Calculated properties

According to DD-PBE0 on HSE06 geometries, a pair made of a fluorine atom occupying an oxygen lattice site and a gallium atom occupying a hafnium lattice site in ZrHfO$_{4}$ in Pc (polar orthorhombic phase, Hf and Zr in alternate (001) planes, charge -1, spin 1/2, on the O site with 2 Hf and 1 Zr at a mean 2.11 Å, about C1 symmetry, nucleus: Ga with 3 O at 1.97 to 2.00 Å, part of the defect and with the most spin) (remark: this charge is never the stable one; the isotropic part lacks core polarization) has an isotropic hyperfine parameter a(⁶⁹Ga) of 7447 MHz and a Ga-69 dipolar hyperfine constant A$_{dip}$ (A∥ = A$_{iso}$ + 2A_dip) of 43.8 MHz.